hydroxylated (0001) slab of hexagonal La₂O₃ bearing 10.0 OH per square nanometer of surface, reaction OH* + aniline → NHPh* + H2O (surface group's replacement), periodic surface cell, 1.20 nm² by rev-vdW-DF2//r2SCAN+rVV10 (remark: not checked against measurements; the product isn't quite the equation's) -> E(separated products) − E(separated reactants) 0.61 eV, reaction energy from separated reactants to adsorbed products, before desorption -0.10 eV, energy of desorption of the gaseous product 0.72 eV
CCHCHCHO* + O* → CCHCHCO* + OH* on Pt(111) by rev-vdW-DF2 (remark: not checked against measurements) -> reaction energy at infinite separation of the adsorbed species -0.43 eV
surface step Al(CH₃)₂Cl₂* → Al(CH₃)Cl₂* + CH₃* on aluminum/copper-terminated η2-CuAl(001), cell axes b < c < a by r2SCAN+rVV10//rev-vdW-DF2 (remark: this method puts whole depositions too far uphill) -> reaction energy at infinite separation of the adsorbed species -0.58 eV
NH₂* → NH* + H* step on a θ-CuAl₂(101) slab with mixed Al/Cu termination by r2SCAN+rVV10//rev-vdW-DF2 (remark: not checked against measurements) -> reaction energy at infinite separation of the adsorbed species 0.06 eV